Calculated properties

[r²SCAN+rVV10] amorphous SiO2 with 4.1 OH per nm², reaction O-H* + O-Co(iPr-amd)* → (O)2Co* + HiPr-amd (later ligand exchange; following O-H* + Co(iPr-amd)2 → O-Co(iPr-amd)* + HiPr-amd; the grafted Co is bonded to one O of the surface; iPr-amd = N,N'-diisopropylacetamidinato), 1.45 nm² cell (remark: not checked against measurements; its electronic state is in doubt; one patch of a glass that a learned potential made; the initial surface has a lower form; the reference surface isn't in its lowest form): best-site reaction energy, products separated = 1.07 eV